Simulation summary

Calculations on La3Co2In7 (Cmmm) with r²SCAN yield an electrons per atom (filled shells, La 5d) of 2.2, a band centre from the Fermi level (filled shells, La 5d) of -1.88 eV, an electrons per atom (filled shells, La 4f) of 0.1, a band centre from the Fermi level (filled shells, La 4f) of -1.22 eV, an electrons per atom (filled shells, Co 3d) of 7.8 and a band centre from the Fermi level (filled shells, Co 3d) of -1.86 eV.